Computed values

Calculations on CoCr3 (#223) (+1.6% uniaxial strain along [001]) with r2SCAN yield a calculated band gap of 0.00 eV. With PBEsol+DMFT, we obtain for Al3Co2Mn (#139) a calculated band gap of 0.00 eV.